| Formula | Space group | System | Theory | Remark | Surface energy [J/m2] | measured |
|---|---|---|---|---|---|---|
| InGaAlN3(010) surface | Cm | film thickness 9.7 Å | PET-OMat-S (machine-learned potential) | - | 1.63 | - |
| layered hexagonal AlN(10-10) surface | - | film thickness 17.2 Å | PBEsol+D3(BJ) | doubtful: it includes the strain energy of another functional's geometry | 2.47 | - |
| monoclinic Ni3Se4(110) surface | - | film thickness 10.4 Å | PBEsol | doubtful: it includes the strain energy of another functional's geometry | 0.73 | - |
| η2-AlCu(100) surface | - | film thickness 10.8 Å | MACE-MPA-0 (machine-learned potential) | - | 1.42 | - |
| Ga3AlN4 | Cm | (010) surface, 6.3 Å film | MACE-MPA-0+D3(BJ) (machine-learned potential) | - | 2.08 | - |
| ordered RuGa0.5Al0.5(110) surface | P4/mmm | film thickness 4.2 Å | WC | doubtful: it includes the strain energy of another functional's geometry | 2.31 | - |
| CaZnO2(11-20) surface | R-3m | film thickness 4.8 Å | PET-MAD-S 1.6 (machine-learned potential) | - | 1.63 | - |
| IrO2(100) surface | P4_2/mnm | film thickness 9.0 Å | PBE | doubtful: it includes the strain energy of another functional's geometry | 1.96 | - |
| NiFe | C2/m | (001) surface, 4.3 Å film | r2SCAN | doubtful: it includes the strain energy of another functional's geometry | 2.47 | - |
| In2GaAlSb4 | Cm | (010) surface, 11.4 Å film | PBE | - | 0.40 | - |
| Co2Al3(100) surface | C2/m | film thickness 14.8 Å | PBEsol | doubtful: the cells may differ in a second way, such as a distortion that only some of them made, so their differences needn't come from the stated change | 1.02 | - |
| Al2Cu | Pmmm | (110) surface, 8.7 Å film | PBEsol | - | 1.01 | - |
| W(111) surface | - | film thickness 4.6 Å | MEAM (force field) | - | 4.11 | W (bcc, Im-3m): mean surface energy = 2.8 J/m² |
| LiInAsCl(11-20) surface | R3m | film thickness 8.4 Å | SCAN | doubtful: it includes the strain energy of another functional's geometry | 0.43 | - |
| Zr2Ta3(0001) surface | R-3m | film thickness 9.8 Å | PBEsol | - | 2.00 | - |
| ordered Sr0.5Ca0.5Mg2(10-10) surface | P6_3mc | film thickness 16.5 Å | PET-MAD-S 1.6 (machine-learned potential) | - | 0.63 | - |
| monoclinic HfO2(001) surface | - | film thickness 7.8 Å | PBE | doubtful: it includes the strain energy of another functional's geometry | 1.45 | - |
| δ-WN(11-20) surface | P-6m2 | film thickness 7.2 Å | PBE | - | 1.76 | - |
| ScVB2(100) surface | Pmn2_1 | film thickness 9.2 Å | PBEsol | - | 2.74 | - |
| CdIn3(0001) surface | P6_3/mmc | film thickness 5.4 Å | PBE | - | 0.31 | - |
| WGeSi(110) surface | I4mm | film thickness 4.6 Å | rev-vdW-DF2 | doubtful: it includes the strain energy of another functional's geometry | 2.04 | - |
| Mg3SSeTe(100) surface | Imm2 | film thickness 8.5 Å | r2SCAN | doubtful: it includes the strain energy of another functional's geometry | 0.47 | - |
| bcc In(111) surface | - | film thickness 10.7 Å | SCAN | doubtful: it includes the strain energy of another functional's geometry | 0.30 | In (I4/mmm): mean surface energy = 0.674 J/m² (high temperature, near melting point) |
| B2 CoFe | Pm-3m | (110) surface, 12.1 Å film | PBE | - | 2.30 | - |
| ordered Hf0.5Ti0.5Si2(010) surface | Amm2 | film thickness 5.4 Å | PET-OMAD-S (machine-learned potential) | - | 2.11 | - |
| RuO2(001) surface | Pa-3 | film thickness 7.2 Å | PET-OMat-S (machine-learned potential) | - | 1.45 | - |
| PbGe(110) surface | F-43m | film thickness 13.7 Å | AM05 | doubtful: it includes the strain energy of another functional's geometry | 0.55 | - |
| dhcp Al(0001) surface | - | film thickness 16.5 Å | SCAN | - | 0.94 | Al (Fm-3m): mean surface energy = 1.14 J/m² (in ultra high vacuum or helium) |
| Mo3CrN4(10-10) surface | P-3m1 | film thickness 12.3 Å | r2SCAN | doubtful | 2.25 | - |
| CuPt-ordered InGaSb2 | R3m | (11-20) surface, 11.4 Å film | PET-OMat-S+D3(BJ) (machine-learned potential) | - | 0.56 | - |
| WSiC2(11-20) surface | P3m1 | film thickness 9.3 Å | PBE | doubtful: it includes the strain energy of another functional's geometry | 2.01 | - |
| Ag2CuSn(100) surface | Pmn2_1 | film thickness 6.9 Å | optB88-vdW | doubtful: it includes the strain energy of another functional's geometry | 0.84 | - |